First-principles data

CaSiH (Cmcm) was studied in DFT-r2SCAN, where its calculated band gap equals 0.00 eV.
Ca3SnGe2Te6 (Pm) was studied in rev-vdW-DF2, where its net magnetic moment equals 0.00 μB/atom.